Computed values

Formula; Symmetry; Method; Remark; ΔE_f [eV per atom]
Ag₁₂Sn₃Sb; Pmm2, no. 25; MACE-MPA-0 (machine-learned potential); -; -0.02
TiNbCSi; R3m, no. 160; vdW-DF2; doubtful: it includes the strain energy of another functional's geometry; -0.41